Calculated properties

| formula | symmetry | system | theory | remark | binding energy (of the most stable configuration found, positive if they attract) [eV] |
|---|---|---|---|---|---|
| NiAl | Pm3̄m | carbon-oxygen complex with each atom occupying its own nickel vacancy in an off-centre position, structure type: CsCl, supercell size: 108 sites | RPBE on rescaled r2SCAN geometries | not checked against measurements; the lone C has another site of nearly the same energy; may include binding to the vacancies beside the guests; the two sharing one site, which wasn't tried, may be lower | 1.219 |